Computed values

Within r2SCANh, BeHF (I2_12_12_1, No. 24) is found to have a computed bandgap of 7.73 eV.
Al3P2As (P3m1) (+2.25% biaxial strain in the (0001) plane) was studied in HSE06, where its computed bandgap equals 2.10 eV.